First-principles data

## CrMoPAs3 (Cm)
PBEsol results
density of states N(E) averaged over approximately EF ± 0.2 eV: 0.339 states/eV per atom